- tetragonal LuScPd [I4_1/amd, #141], hydrogen at an interstitial site (H_i): DFT-r2SCAN binding energy E_b of one inserted H atom 0.83 eV, partial atomic volume of a single added H atom 0.2 Å³, ΔM_tot of the cell on adding one H atom 0.00 Bohr magnetons
- tetragonal Re9Al8Si10 [I4mm, #107], hydrogen at an interstitial site (H_i): DFT-PBEsol binding energy E_b of one inserted H atom -1.38 eV, partial atomic volume of a single added H atom 3.5 Å³, ΔM_tot of the cell on adding one H atom 0.00 Bohr magnetons
- LiCuMg2Te3 [Cmcm], interstitial H: DFT-r2SCAN binding energy E_b of one inserted H atom -0.74 eV, partial atomic volume of a single added H atom -1.9 Å³, ΔM_tot of the cell on adding one H atom 1 Bohr magnetons
- MoGeSi [I4mm], interstitial H: DFT-r2SCAN (remark: in a cell of 15 atoms) binding energy E_b of one inserted H atom -1.21 eV, partial atomic volume of a single added H atom 3.5 Å³
- hafnon (HfSiO4), hydrogen at an interstitial site (H_i): DFT-r2SCAN binding energy E_b of one inserted H atom -3.30 eV, partial atomic volume of a single added H atom 2.2 Å³, ΔM_tot of the cell on adding one H atom 1 Bohr magnetons
- monoclinic Ti19N21 [Cm, #8], hydrogen at an interstitial site (H_i): DFT-r2SCAN binding energy E_b of one inserted H atom 1.09 eV, partial atomic volume of a single added H atom -0.2 Å³, ΔM_tot of the cell on adding one H atom 0.00 Bohr magnetons
- B2 PdIn, hydrogen at an interstitial site (H_i): DFT-r2SCAN binding energy E_b of one inserted H atom -0.84 eV, partial atomic volume of a single added H atom 4.7 Å³
- orthorhombic CaNi4Al [Cmmm, #65], hydrogen at an interstitial site (H_i): DFT-PBEsol binding energy E_b of one inserted H atom 0.56 eV, partial atomic volume of a single added H atom 2.8 Å³, ΔM_tot of the cell on adding one H atom 0.00 Bohr magnetons